Calculated properties

CsAlW2O8 (space group P-3m1) by r2SCAN meta-GGA => energy of formation -2.6 eV per atom
H3CO–Si–Si–NH2 surface dimer by VASP (PBE, half hole) => Si 2p shift of the left atom 0.90 eV, Si 2p shift of the right atom 0.64 eV